Simulation summary

At the DFT-r2SCAN level, Gd5As2O10I [C2/m] shows an electron DOS mass mde of 2.1 m_0, a conduction-band effective DOS at 300 K of 7.8e+19 per cm³, an energy separation to the next conduction band of the same spin of 0.06 eV, a hole effective mass mp* of 9.5 m_0, a density of states effective mass of holes of 13 m_0 and an effective density of states at the valence band edge at 300 K of 1.1e+21 per cm³.
According to r2SCAN+rVV10, Rb2AgRhCl6 [Fm-3m] has a bandgap pressure coefficient αP of 11.5 meV/GPa, a calculated volume deformation potential of the band gap aV of -0.47 eV, a calculated volume deformation potential of the minimum direct band gap of -0.47 eV and a K of 40.8 GPa.
At the r2SCAN+U level, LaCrWO6 [P-31c] shows a magnetization M of 0.33 μB per atom.
At the r2SCAN+rVV10 level, Ba2ScCl7 [P21/c] shows a valence-band hole effective mass at an angle of 14° to a of 3.0 m_0, a hole effective mass at 14° from the normal to the ab plane of 8.0 m_0 and an effective mass of holes in the b direction of 11 m_0.